Calculated properties

SrSbO3 (C2/m)
functional: r²SCAN
formation energy from the elements: -2.26 eV atom⁻¹

Cu3LaS3 (R-3), Ti dopant on a La site, substituted fraction x = 1/4
functional: r2SCAN0
theoretical width of the largest electronic gap close to EF: 2.539 eV
theoretical HOMO-LUMO energy gap ΔEHL: 2.539 eV
total magnetization of the cell: 1 μ_B
maximum local spin moment: 0.964 μ_B

Ir4LaSe8 (R-3m), I dopant on a Se site (site 1 of 2), substituted fraction x = 1/16
functional: mBEEF
remark: doubtful: it includes the strain energy of another functional's geometry
substitution energy E_sub: -0.17 eV

Ni5Fe3 (R3m)
functional: r²SCAN
DOS near EF (about ±0.2 eV): 1.012 states/eV per atom
spin polarisation in the vicinity of the Fermi level: -72.73 %
maximum local spin moment: 2.908 μ_B

AlSrSiH, (11-20) thin film, thickness ≈ 8 Å, Br substituted for the outermost H
functional: r²SCAN
CBM depth below vacuum: 3.63 eV

AgInS2 (AIS) (Pmn21), (100) surface plane, 6.2 Å thin film
functional: HSE06
CBM depth below vacuum: 4.13 eV

chalcopyrite CuTlS2 (I-42d), neutral Tl-on-S antisite, 32-atom cell, from the pure elements
functional: r2SCAN+D3(BJ)
ΔEf: 1.09 eV

PtZr2Ge, (010) thin film, thickness: approx. 8 Å, indexing: ordered cell, substitution: Au for outermost Pt
functional: r²SCAN
work function φ: 3.83 eV

NaGeBiTe3 (P3m1), (11-20) surface, 10.8 Å film
functional: HSE06
mean NN distance: 2.876 Å
height difference between the highest and lowest nuclei in the film: 8.950 Å
minimum distance between any two atoms: 2.627 Å

(100) AlZn2Ti5 surface (I4/mmm), 5.9 Å thin film
functional: HSE06
remark: doubtful: it includes the strain energy of another functional's geometry
surface energy: 1.93 J/m2

(100) Ru3Cu2O8 surface (C2/m), 9.4 Å thin film
functional: PBEsol
remark: doubtful
work function φ: 5.36 eV

CoIr7 (Fm-3m), Mn dopant on a Co site, substituted fraction x = 1/4
functional: mTASK
remark: doubtful
total magnetization of the cell: 15.32 μ_B